First-principles data

Q: What does r2SCAN give for WC-type MoN(0001)?
A: The surface energy is 1.59 J/m².

Task: estimate the r2SCAN result for strontium gold oxide (Sr3Au2O4) (Pnnm, #58).
Answer: formation energy -2.03 eV per atom

Task: estimate the r²SCAN+rVV10 result for mercury cadmium telluride (HgCd3Te4) (I-42m, #121).
Answer: density 6.28 g/cm³, energy above competing phases 3 meV/atom and cohesive energy 2.25 eV/atom

Task: estimate the r2SCAN result for barium yttrium magnesium carbide (BaY2Mg2C3) (P-1, #2).
Answer: formation energy -0.24 eV per atom